Within r2SCAN, Pt9GaSn2 in P4/mmm is found to have a colour CIELAB (L*) of 84, a colour CIELAB (a*) of -2, a colour CIELAB (b*) of 2 and a colour CIELAB (C*) of 3.

La₃Ni₂ in R3̄c was studied in r2SCAN, where its colour CIELAB (L*) equals 80, its colour CIELAB (a*) equals 1, its colour CIELAB (b*) equals 0.00 and its colour CIELAB (C*) equals 1.